{"compound": "bare Mo(110) surface", "system": "reaction nPrCOOH → C4H7O* + O* + H* (in which further bonds part too; nPrCOOH = butanoic acid), lateral cell area 1.12 nm², under 10 Pa of gas", "method": "transition-state theory on optB88-vdW//r2SCAN+rVV10", "remark": "r2SCAN+rVV10 missed its lab check on sticking probabilities; other bonds change too", "log10(net TOF / s⁻¹) at 150 °C, without competing reactions": 4.4, "log10(net TOF / s⁻¹) at 250 °C, without competing reactions": 4.4, "log10(net TOF / s⁻¹) at 350 °C, without competing reactions": 4.4, "log10(net TOF / s⁻¹) at 450 °C, without competing reactions": 4.3}
{"compound": "CH3-functionalized a-SiO2 with 4.1 Si-CH3 sites per nm²", "system": "C atom (in C2H4O; bonded to 3 H and C) of reacted MeCHO (turned into C3H7O (with CH3 from the slab, on Si)), adsorbate coverage of 0.69 per nm²", "method": "PBEsol ΔSCF on r2SCAN+rVV10 geometries", "remark": "its lab check passed, but had no case like this; one small patch, and a learned potential made the glass; other products may be lower", "C 1s core-level binding energy (CLBE, from the surface's pre-adsorption vacuum level, aligned to one measured peak) [eV]": 289.58}
{"compound": "amorphous In-Ga-Zn oxide (In:Ga:Zn = 10:1:1)", "system": "O atom (bonded to 3 In and 1 Zn; 3.89 Å from the defect) at interstitial H (charge +1; as a hydroxyl; nearest metals Zn at 2.2 Å, In at 2.5 Å, In at 2.6 Å, In at 2.7 Å and In at 2.9 Å)", "method": "HSE06 on r2SCAN geometries", "remark": "such values missed their lab check; a learned potential made the glass", "¹⁷O quadrupole coupling C_Q (eQV_zz/h) [MHz]": 3.09}
{"compound": "bare (001) face of TiSi2 in the C54 structure (Strukturbericht notation)", "system": "reaction MoO2Br2 → MoOBr2* + O*, 1.57 nm² periodic slab model", "method": "RPBE//r2SCAN+rVV10", "remark": "r2SCAN+rVV10 missed its lab check on barriers; a higher saddle may lie on the way; includes a rearrangement of the surface; other bonds change too; the slab has a lower form", "transition-state energy relative to the adsorbed state [eV]": 0.34}
{"compound": "Si0.5Ge0.5(100), with OH on each dimer's Si and H on its Ge, on alternate sides of the row", "system": "band of the Si-O stretch of OH bonded to Si (mixed with the motion of the slab's own bonds; bend of OH bonded to Si; the higher in wavenumber of 2 such; one mode per cell), slab model with a cell area of 1.2 nm²", "method": "rev-vdW-DF2", "remark": "one random arrangement of the alloy", "avg. bond length (stretching bonds) [Å]": 1.677}
{"compound": "vacancy on an N site in a stack of m-HfO2(001) with TaN(001) electrodes on both sides", "system": "outermost electrode layer at interface 1, site coordinated by 5 Ta, 7.5×10¹³ cm⁻²", "method": "HSE06", "remark": "one site in one model; not checked against measurements", "ΔEf at the gate-electrode Fermi level, N2 molecules as reference [eV]": 2.60}
{"compound": "SiMe2Cl2 adsorbed on bare RuAl(110)", "system": "molecularly adsorbed at 1.00 per nm²", "method": "r2SCAN+rVV10", "remark": "at best metastable, as a reacted form is lower in r2SCAN+rVV10", "Bader charge on the adsorbate (net, positive for electron loss) [e]": -0.02, "ΔWF on adsorption [eV]": -1.42}
{"compound": "amorphous InGaZnO4 of low density (4.75 g/cm³)", "system": "O atom (bonded to 2 In and 1 Ga at 1.86 to 2.15 Å), defect-free, quenched sample 4", "method": "r2SCAN with semicore states", "remark": "such values missed their lab check; a learned potential made the glass", "¹⁷O quadrupole coupling C_Q (eQV_zz/h) [MHz]": 6.06}